| formula | symmetry | system | theory | remark | result |
|---|---|---|---|---|---|
| amorphous In-Zn oxide (In:Zn = 5:1) | - | H atom (neighbours In at 1.87 Å (which has 5 O), In at 1.99 Å (4 O); nearest O at 2.43 and 2.67 Å) at an O vacancy with one H 3.7 Å away (charge -1; as H on metal; the missing O was bonded to 3 In; the metals nearest to the vacant site are In at 1.9 Å, In at 2.0 Å, In at 2.4 Å, In at 2.7 Å and Zn at 4.0 Å) | HSE06 on r2SCAN geometries | such values missed their lab check, which had only other elements; a learned potential made the glass; the structure isn't a minimum in HSE06; it may ionize in a larger cell; metals trap two of the electrons, and in HSE06 such forms are almost never as stable as charge +1 | quadrupole coupling C_Q of ²H 0.037 MHz; field-gradient asymmetry η 0.88 |
| monoclinic ZrO2 | P21/c | F on O's site next to Ga on Zr's site, charge +1, spin 1/2, on the O site with 3 Zr at a mean 2.09 Å, about C1 symmetry, nucleus: O with 1 Ga at 2.12 Å and 2 Zr at 2.30 to 2.33 Å, with the most spin | HSE | a lower, rearranged state exists | net p spin on the atom (in its PAW sphere) 0.707 electrons |